{"formula": "cubic NbRhZn2 intermetallic", "sg": "F-43m", "xc": "r²SCAN", "B_0 [GPa]": 180}